| Compound | Symmetry | Method | Calculated least direct gap [eV] | Calculated band gap with spin-orbit coupling [eV] |
|---|---|---|---|---|
| ordered Na0.75Li0.25H | Cmmm, orthorhombic | DFT-HSE06 | 4.97 | 4.72 |